Simulation summary

r2SCAN with semicore states gives an O atom (bonded to 1 In and 2 Ga at 1.81 to 2.25 Å) in InGaZnO₄ (amorphous) (undefected host, quenched structure no. 5) (remark: such values missed their lab check; a learned potential made the glass) an electric quadrupole coupling constant C_Q of the O-17 nucleus of 5.60 MHz.
r2SCAN predicts that an O atom (bonded to 2 Ga and 1 Zn; 2.83 Å from the defect) at an O vacancy holding one H (charge +1; as H on metal; the missing O was bonded to 2 Ga and 1 Zn; nearest metals Ga at 1.9 Å, Ga at 2.0 Å, Ga at 3.2 Å, Ga at 3.3 Å and Zn at 3.5 Å) in amorphous Ga-Zn mixed oxide with a molar Ga-to-Zn ratio of 5:1 (remark: such values missed their lab check; a learned potential made the glass) has an electric quadrupole coupling constant C_Q of the O-17 nucleus of 6.02 MHz and an asymmetry parameter of the nuclear quadrupole interaction of 0.47.